Simulation summary

Compound  Space group  Case  Functional  Remark  Seebeck coefficient at 300 K (doping 1e+18 per cm³) [μV/K]  Seebeck coefficient at 300 K (doping 1e+19 per cm³) [μV/K]  Seebeck coefficient at 300 K (doping 1e+20 per cm³) [μV/K]  Seebeck coefficient at 300 K (doping 1e+21 per cm³) [μV/K]
AuTeI  P2<sub>1</sub>/c  hole-type charge carriers  r²SCAN + spin-orbit coupling  The undoped crystal's own electrons and holes change the coefficient by 10 μV/K or more up to 10¹⁸ per cm³ at 600 K and up to 10¹⁹ at 900 K, and the second set's often at heavier doping and lower temperature too. Those values hang on the gap, and on giving electrons and holes the same relaxation time. r2SCAN usually makes a gap too narrow. HSE06 gives these bands a gap of 1.15 eV  568  370  184  74
HfZrSeS5  Pm  electrons  HSE06 + spin-orbit coupling  -  -527  -331  -154  -49